Within r2SCAN on r2SCAN+rVV10 geometries, a surface Mo atom (bonded to 10 Mo, and to N and Ta of the adsorbate; 0.2 Å above the adsorbate-free surface's top heavy atom) beside the adsorbed product of the step Ta(NMe2)5 → Ta(NMe2)4* + NMe2* on uncovered (110) face of molybdenum (coverage 0.89 per nm²) (remark: the product may have lower forms) is found to have a Bader charge of Mo (ground state) of 0.15 e and a Bader charge of Mo (with the core hole, counting its charge) of -0.30 e.